Formula  Case  Functional  Remark  Enthalpy at 298 K relative to the separated reactants [kJ/mol]
product complex of the gas-phase silylation Ru(Me-amd)2(CO)2 + Si2H6 → Ru(Me-amd)(SiH3)(CO)2 + SiH3N(C(CH3)(NCH3))(CH3)  singlet; Me-amd: N,N'-dimethylacetamidinate  PW6B95-D3(BJ)//ωB97X-D3(BJ)  not checked against measurements  -106.7
an intermediate of the gas-phase oxidative addition CuCl + SiH2Cl2 → Cu(SiH2Cl)Cl2  singlet, with both the old and the new bonds, off the path  ωB97M-V//ωB97X-D3(BJ)  not checked against measurements  -80.0
ligand-exchange intermediate for Pt(CH2CHCH2)2(g) + SiH2Cl2(g) → Pt(CH2CHCH2)Cl(g) + SiH2ClCH2CHCH2(g)  S = 0, has the new Pt–Cl bond and the Pt–C bond to be cleaved, lacks the other reacting bonds  r2SCAN-D4//ωB97X-D3(BJ)  not checked against measurements  23.6
reactant complex of the gas-phase abstraction Rh(C2H4)2(acac) + H → Rh(CH3C(O)CHC(CH2)O)(C2H4)2 + H2  doublet; acac: acetylacetonate  r2SCAN-D4//ωB97X-D3(BJ)  not checked against measurements  -122.4
initial complex formed between TaBr5 and HCOOH in the gas phase before protolytic cleavage to Ta(HCOO)Br4 and HBr  singlet state  PBE0-D3(BJ)//ωB97X-D3(BJ)  not checked against measurements  -78.2
pre-reactive complex for the silylation reaction RhCl(PF3)2 + Si2H6 → Rh(SiH3)(PF3)2 + SiH3Cl in the gas phase  singlet state  PBE0-D3(BJ)//ωB97X-D3(BJ)  not checked against measurements  -131.3
ligand-exchange intermediate for BF3(g) + BCl3(g) → BClF2(g) + BCl2F(g)  singlet, both breaking and forming bonds present  r2SCAN-D4//ωB97X-D3(BJ)  not checked against measurements  55.0
reactant complex of the gas-phase oxidative addition CoCp(CO) + CH3CH2I → Co(C2H5)CpI(CO)  S = 1  PW6B95-D3(BJ)//ωB97X-D3(BJ)  not checked against measurements  -29.8